Simulation summary

Hf2ZrS2TeSe3 (Cm, no. 8) was studied in r2SCAN+D3(BJ), where its ΔE_mix vs. C2/m Hf2ZrS2Se4 and C2/m Hf2ZrS2Te4 equals 6.706 meV atom⁻¹.